DFT results

| compound | space group | case | functional | remark | result | expt. |
|---|---|---|---|---|---|---|
| Hf2CsN3 | P-3m1, no. 164 | - | evGW0@PBEsol | - | calculated minimum direct band gap 2.748 eV | - |
| BiCaS2Br | C2/m, no. 12 | +2% (010) biaxial strain | WC | - | calculated minimum direct band gap 2.223 eV | - |
| LaYO4 | P1 | +1.5% biaxial strain in the (010) plane | r²SCAN | - | calculated minimum direct band gap 3.283 eV | - |
| CdCu2SiSSe3 | Cm, no. 8 | uniaxial strain ε = -1.6% along [100] | HSE06 | - | calculated minimum direct band gap 1.718 eV; E_strain 1.328 meV per atom; stress along the uniaxial loading direction (positive for tension) -1.213 GPa | - |
| CaZnSi2N4 | I-4 | - | HLE17 | - | calculated minimum direct band gap 3.623 eV | - |
| NbLaCa2O6 | I4/m, no. 87 | - | WC | - | calculated minimum direct band gap 3.138 eV | - |
| Na2Cu2ZrS4 | C2/m | - | SCAN0 | - | calculated minimum direct band gap 1.597 eV | - |
| Cs2NaYCl6 | Fm-3m | - | evGW0@r2SCAN | - | calculated minimum direct band gap 8.434 eV | - |
| Zn3CdTe4 | R3m, no. 160 | uniaxial strain ε = +4.5% along [11-20] | evGW0@r2SCAN | - | calculated minimum direct band gap 2.095 eV | - |
| BaCaCu2AsP | C2/m | - | HSE06 | doubtful | calculated minimum direct band gap 0.238 eV | - |
| zinc-blende GaAs | - | uniaxial strain ε = +4.5% along [001] | r2SCANh | - | calculated minimum direct band gap 1.134 eV | unstrained GaAs (F-43m): band gap = 1.35 eV (direct) |
| BeZnSe2 | P-4m2 | - | B1WC | - | calculated minimum direct band gap 3.359 eV | - |